When Sn3SiC2 in P1 is calculated with r2SCAN, the lattice parameter along the a axis is 3.764 Å, the lattice constant b is 5.573 Å, the lattice constant c is 6.441 Å, the crystal density is 5.830 g/cm3, the mean nearest-neighbor separation is 1.965 Å and the ⟨dNN⟩ for Sn is 2.290 Å.
We ran PBEsol on the LuCuO3 (100) surface in Pnma (12.2 Å film) and found that its surface formation energy is 1.12 J/m².